Calculated properties

## SnPbF4 [P4/mmm]
WC results
remark: doubtful: it includes the strain energy of another functional's geometry
mixing energy relative to PbF$_2$ and SnF$_2$ in the Fm-3m structure: 0.444 meV per atom